DFT results

Compound; Space group; Case; Method; Remark; Result
MgZnSnO4; Imma; electrons; r2SCAN with spin–orbit coupling; -; "Seebeck coefficient α for a doping density of 1e+18/cm³ at 300 K -331 μV K⁻¹; Seebeck coefficient α for a doping density of 1e+19/cm³ at 300 K -150 μV K⁻¹; Seebeck coefficient α for a doping density of 1e+20/cm³ at 300 K -41 μV K⁻¹"
Sr2BN2F; Pnma; at a temperature of 600 K; r²SCAN; -; "κ_L ∥ a (within one 100 nm grain) 1.2 W m⁻¹ K⁻¹; lattice thermal conductivity along the b axis within a single 100 nm grain 1.9 W m⁻¹ K⁻¹; phonon thermal conductivity in the c direction inside one 100 nm grain 1.0 W m⁻¹ K⁻¹"
Sr6CaHf(BO3)6; R-3; -; r²SCAN; -; "first-neighbor distance r(B–O) 1.36 Å; first-neighbor distance r(Hf–O) 2.06 Å; first-neighbor distance r(Ca–O) 2.37 Å; first-neighbor distance r(Sr–O) 2.48 Å"
BaCa2(CO3)2F2; Cmcm; p-type transport; HSE06 with spin–orbit coupling; -; "Seebeck coefficient α for a doping density of 1e+18/cm³ at 900 K 817 μV K⁻¹; Seebeck coefficient α for a doping density of 1e+19/cm³ at 900 K 619 μV K⁻¹; Seebeck coefficient α for a doping density of 1e+20/cm³ at 900 K 421 μV K⁻¹; Seebeck coefficient α for a doping density of 1e+21/cm³ at 900 K 222 μV K⁻¹"
AuIn5S8 (gold indium sulfide); F-43m; -; HSE06 with spin–orbit coupling; -; "n_i at 600 K 3e+17 cm^-3; n_i at 900 K 3e+18 cm^-3"
FeGa2S4 (iron thiogallate); I-42m; -; r2SCAN and HSE06; -; "frequency of the most intense IR-active phonon 324 cm^-1; absolute infrared intensity of the most intense band 1218 km/mol; summed IR intensity ΣI_IR 1984 km/mol; highest polar longitudinal optical phonon frequency 399 cm^-1"
AgZnPO4 (silver zinc phosphate); P21/c; -; r²SCAN; -; "upper limit of the phonon spectrum 1109 cm^-1; highest long-wavelength LO phonon frequency ω_LO 1109 cm^-1; average phonon frequency 415 cm^-1; Θ_D from the first moment of the phonon DOS 796 K; largest phonon DOS gap 306 cm^-1; ZPE 77.1 meV atom⁻¹"
Sc2CrTeO8; Cmmm; -; r²SCAN; -; c_V(298 K) 0.552 kJ/(kg K)
Er(OH)2Cl; P21/m; at a temperature of 300 K; r2SCAN+rVV10; -; "median MFP of heat-carrying phonons 27 nm; median group velocity of heat-carrying phonons 2.3 km s⁻¹; median heat-carrier lifetime 10 ps"
alpha-zirconium(II) iodide; -; -; r2SCAN+rVV10; without LO-TO splitting; highest phonon wavenumber at q = 0 (without LO–TO splitting) 236 cm^-1
Mg2TeSe; R3m; -; r2SCAN+rVV10; without LO-TO splitting; highest phonon wavenumber at q = 0 (without LO–TO splitting) 304 cm^-1
GaS2 (gallium sulfide); P-1; at a temperature of 300 K; r2SCAN+rVV10; -; "upper cut-off frequency enclosing 50% of the integrated spectral thermal conductivity κ(ω) 55 cm^-1; upper cut-off frequency enclosing 90% of the integrated spectral thermal conductivity κ(ω) 123 cm^-1"
BiIn2TaO8 (bismuth indium tantalum oxide); Cmmm; at a temperature of 300 K; r²SCAN; -; "median MFP of heat-carrying phonons 32 nm; median group velocity of heat-carrying phonons 2.9 km s⁻¹; median heat-carrier lifetime 9.7 ps"
Sr2Zn2O2TeS; P3m1; -; r²SCAN; -; "rms vibrational amplitude of strontium along a single axis at T = 0 K 0.043 Å; rms vibrational amplitude of zinc along a single axis at T = 0 K 0.048 Å; rms vibrational amplitude of oxygen along a single axis at T = 0 K 0.059 Å; rms vibrational amplitude of tellurium along a single axis at T = 0 K 0.039 Å; rms vibrational amplitude of sulfur along a single axis at T = 0 K 0.053 Å"
Sr4BiNTe; I4mm; -; r²SCAN; signs depend on the cell's orientation; "second-order NLO tensor element d31 14.4 pm/V; second-order NLO tensor element d33 13.4 pm/V"
Mn2TiTe6; C2/m; -; r2SCAN+rVV10; -; "phonon contribution to the Helmholtz free energy (T = 50 K) 21 meV atom⁻¹; phonon contribution to the Helmholtz free energy (T = 100 K) 15 meV atom⁻¹; phonon contribution to the Helmholtz free energy (T = 200 K) -13 meV atom⁻¹; phonon contribution to the Helmholtz free energy (T = 298 K) -51 meV atom⁻¹; phonon contribution to the Helmholtz free energy (T = 600 K) -214 meV atom⁻¹; phonon contribution to the Helmholtz free energy (T = 1000 K) -489 meV atom⁻¹"